Calculated properties

r2SCAN+D3(BJ) run on Pb3SnGe2P6 (P31m) (remark: doubtful: the cell and its end members may not have kept one structure) finished: ΔE_mix vs. P3m1 PbSnP2 and P3m1 PbGeP2 = -4.511 meV atom⁻¹
r2SCAN+D3(BJ) run on Sn2Pb3GeP6 (P31m) (remark: doubtful: the cell and its end members may not have kept one structure) finished: ΔE_mix vs. P3m1 PbSnP2 and P3m1 PbGeP2 = -4.076 meV atom⁻¹